GGA-PBEsol predicts that neutral V_Se (site 2 of 3) in HgCd2Se3 (P21) (24-atom cell, from the pure elements) has a formation energy E_f of 1.82 eV.
GW (G0W0 from r2SCAN) predicts that Cl_Br in Li5NBr2 (Immm) (1 in 8) has a computed width of the largest electronic gap close to E_F of 3.847 eV and a computed HOMO-LUMO energy gap ΔE_HL of 3.847 eV.
HISS gives Au_Hg in orthorhombic HgO (1 in 16) a computed width of the largest electronic gap close to E_F of 1.963 eV, a computed HOMO-LUMO energy gap ΔE_HL of 1.963 eV, a total spin magnetic moment of the cell of 1 μ_B and a largest atomic spin magnetic moment of 0.492 μ_B. Experiment gives undoped HgO (montroydite, Pnma) a band gap of 1.9 eV.
MACE-MPA-0+D3(BJ) (machine-learned potential) predicts that Ru substituting for Si in β-Sr2SiO4 (P21/c) (1 in 4) has a substitution energy E_sub of 8.32 eV.
SevenNet-l3i5+D3(BJ) (machine-learned potential) predicts that Sc4HfTiO10 (Amm2) has a G_VRH of 59.01 GPa, an E_VRH of 158.3 GPa, a frequency of the highest optical mode at Γ in the computed cell of 741.3 cm-1, a mixing energy relative to Sc2TiO5 and Sc2HfO5 in the Cmcm structure of 1.720 meV per atom, a VRH Poisson's ratio of 0.341 and a polycrystalline P-wave velocity of 7.372 km s⁻¹.
HSE06 gives Ta_Ga in α-Ga2O3 (R-3c) (1 in 16) (remark: doubtful: the moment doesn't fit the electron count, so bands are partly filled on this k-mesh) a computed width of the largest electronic gap close to E_F of 4.448 eV, a computed HOMO-LUMO energy gap ΔE_HL of 0.000 eV, a total spin magnetic moment of the cell of 1.75 μ_B and a largest atomic spin magnetic moment of 1.240 μ_B. As measured, undoped Ga2O3 (α, corundum, R-3c) has a band gap of 5.1 eV.
BLYP predicts that a neutral W vacancy in WRu3Si2 (P4/mmm) (24-atom cell, from the pure elements) (remark: doubtful: it includes the strain energy of another functional's geometry) has a formation energy E_f of 1.59 eV.
r2SCAN+D3(BJ) predicts that a two-dimensional crystal of Sc2Sb2Se3Te3 (Cm) (3 layers) has a cleavage energy of 0.46 J/m^2.
AM05 predicts that a (001)-oriented film of VScSb (about 13 Å thick (on the ordered crystal's own axes), with Hf for the outermost Sc) has a net magnetization of 0.05 μ_B/atom.
r²SCAN gives a (100) slab of PbSr2Ge2 (Cmmm) (8.1 Å film) a workfunction of 3.14 eV.
MS0 gives Au substituting for Nb in NbRu2Al (Fm-3m) (1 in 8) an electronic density of states near the Fermi level (within about 0.4 eV) of 0.250 states/eV per atom.
LDA predicts that neutral V_O (4-fold site) in Li2SiO3 (Cmc21) (36-atom cell, from the pure elements) (remark: doubtful: it includes the strain energy of another functional's geometry) has a formation energy E_f of 6.22 eV.
rMS-RPBEl predicts that a (010) slab of Co2La2Mg (Immm) (8.6 Å film) has an electronic density of states near the Fermi level (within about 0.2 eV) of 1.067 states/eV per atom.
r²SCAN gives C3Sn3Si2 (Cm) a m_h* (harmonic average over directions) of 0.290 m0.
GGA-PBEsol gives neutral Se_Ag in AgLaCaSe3 (Cmcm) (36-atom cell) (remark: doubtful) a total spin magnetic moment of the cell of 0.129 μ_B and a largest atomic spin magnetic moment of 0.027 μ_B.
GGA-PBEsol gives a neutral Ni-on-Co antisite in CuCoNiO4 (Imma) (28-atom cell, from the pure elements) (remark: doubtful) a formation energy E_f of 0.84 eV.